Computed values

Within PBE, EuAl2Ga2 in I4/mmm (remark: doubtful: the cell and its end members may not have kept one structure) is found to have an alloy formation enthalpy from the I4/mmm parent compounds EuGa4 and EuAl4 of -58.73 meV per atom.